r²SCAN gives Nb4Ta3Mo2 (P-3m1) a lowest optical phonon at the zone centre (negative if imaginary) of 79.44 cm⁻¹.
HSE06 gives Cu2HgPbS4 (I-42m) (at 4 GPa) a volume of 21.1 Å³ per atom.
SCAN gives antiperovskite Ti3AlC a volume of 14.4 Å³ per atom.
r²SCAN+D3(BJ) gives GaBrI2 (C2/m) (remark: without LO-TO splitting) a top optical phonon of 278 cm⁻¹.
r²SCAN predicts that TaZrCN (Pmm2) (in the HfZrCN lattice) has a calculated band gap of 0.00 eV.
HSE06+D3(BJ) gives hexagonal Sb2Te (P-3m1) ((10-10) in-plane biaxial strain of -0.75%) a calculated band gap of 0.00 eV.
PBEsol gives LaScNi2Sn2 (P-3m1) (at 1 GPa) a lowest optical phonon at the zone centre (negative if imaginary) of 93.28 cm⁻¹.
PBEsol predicts that CoPd3 (P4/mmm) (biaxially strained by +2% in the (001) plane, cell otherwise fixed) has a lowest optical phonon at the zone centre (negative if imaginary) of 108.1 cm⁻¹.
HSE06+BSE predicts that ilmenite-type CaSnO3 (-1% axial strain in the [11-20] direction) has a refractive index at 589 nm with excitons of 2.007.
HSE06 predicts that Ir2Ga3 (P-3m1) (remark: without LO-TO splitting) has a top optical phonon of 245 cm⁻¹.
r²SCAN predicts that W2V2Si3Ge (Pm) (in the W2Ti2Si3Ge lattice) has a density of states within about 0.2 eV of the Fermi level of 0.662 states/eV per atom.
HSE06 gives In2Bi (P6_3/mmc) a density of states within about 0.2 eV of the Fermi level of 0.390 states/eV per atom.
PBEsol predicts that MgLu3O (Pmmm) (remark: without LO-TO splitting) has a top optical phonon of 371 cm⁻¹.
PBEsol gives Ag5Si (P-62m) an energy of formation of 0.08 eV per atom.
PBEsol predicts that In2Ga2BSb5 (I-4m2) has an elastic constant C33 of 83.59 GPa, an elastic constant C44 of 33.97 GPa, a Poisson's ratio (Hill average) of 0.293, a Vickers hardness (empirical estimate) of 3.860 GPa, a longitudinal speed of sound in a polycrystal of 3.886 km/s and a transverse speed of sound in a polycrystal of 2.104 km/s.
PBEsol gives YZr3Co6Al2 (R3m) a density of states within about 0.4 eV of the Fermi level of 1.084 states/eV per atom, a shear modulus (Hill average) of 66.70 GPa, a Young's modulus (Hill average) of 175.7 GPa, a highest zone-centre vibration of the computed cell of 426.7 cm⁻¹, an energy of mixing from Zr2Co3Al and Y2Co3Al in the R-3m structure of 18.60 meV/atom and a Poisson's ratio (Hill average) of 0.317.
HSE06 predicts that Ba2SrPbTe4 (P2/m) has a calculated band gap of 2.64 eV.
HSE06 gives TiPtHg (P4/nmm) a calculated band gap of 0.00 eV.
HSE06 predicts that CdZn3SeTeS2 (Pmm2) has a volume of 24.2 Å³ per atom.
PET-OMat-S (machine-learned potential) gives Li2PdCu9 (P-3m1) an energy of formation of -0.07 eV per atom.
TM predicts that CaMgHgF6 (Imm2) has a volume of 12.6 Å³ per atom.
SevenNet-l3i5 (machine-learned potential) predicts that TiPtO4 (I4_1md) has a lowest optical phonon at the zone centre (negative if imaginary) of 95.87 cm⁻¹.
PBEsol gives LaAgTe (P4/nmm) (-0.75% axial strain in the [100] direction) a density of states within about 0.2 eV of the Fermi level of 0.265 states/eV per atom, an energy relative to the unstrained cell of 0.189 meV/atom and a uniaxial stress, positive in tension of -0.269 GPa.
PBEsol gives GaSiO3 (P-31m) a volume of 11.5 Å³ per atom.
PBEsol predicts that HgZnCdSe3 (Cc) has a bulk modulus of 56 GPa.
HSE06 gives LaHf2Ni (P4/mmm) (remark: doubtful) a mean Fermi velocity of 3.419 10⁵ m/s.
rVV10 predicts that Ta3AuZn2 (P4/mmm) (in the Ta3CuZn2 lattice) has a density of states within about 0.2 eV of the Fermi level of 0.482 states/eV per atom.
LAK gives PdNiAgIn2 (P3m1) (at 4 GPa) a calculated band gap of 0.00 eV.
HSE06 predicts that MgPb5SSe5 (P2/m) (+3% biaxial strain in the (001) plane) has a lattice constant a of 7.634 Å, a lattice constant b of 4.388 Å, a lattice constant c of 10.14 Å, a density of 7.268 g/cm³, a mean distance to the nearest neighbour of 2.927 Å and a shortest distance from S to its first shell of neighbours of 2.917 Å.
HSE06 gives In2Ga2AlAs5 (I-4m2) (+0.8% biaxial strain in the (001) plane) a volume of 25.2 Å³ per atom.
r²SCAN gives RbSrCaO6I (R3) a density of 4.481 g/cm³, a mean distance to the nearest neighbour of 2.075 Å, a lattice constant a of 6.221 Å, a lattice constant c of 14.47 Å, a mean distance from Sr to its 6 nearest neighbours of 2.539 Å and a mean distance from Ca to its 6 nearest neighbours of 2.427 Å.
WC predicts that CsRbY2O4 (P-6m2) (on the lattice of CsRbLa2O4) has a calculated band gap of 2.89 eV.